Simulation summary

With LAK on r²SCAN geometries, we obtain for an O atom (bonded to 1 In, 1 Ga and 2 Zn; 2.96 Å from the defect) at an O vacancy holding one H (charge -1; as H on metal; the missing O was bonded to 2 Ga and 1 Zn; nearest metals Ga at 1.6 Å, Zn at 1.7 Å, Ga at 2.1 Å, Ga at 3.1 Å and Zn at 3.5 Å) in melt-quenched amorphous InGaZnO4 (quench rate 3 K/ps) (remark: such values missed their lab check; a learned potential made the glass; it may ionize in a larger cell; metals trap two of the electrons, and in HSE06 such forms are almost never as stable as charge +1; the sign means little, as η is near 1) an electric quadrupole coupling constant C_Q of the O-17 nucleus of 2.03 MHz.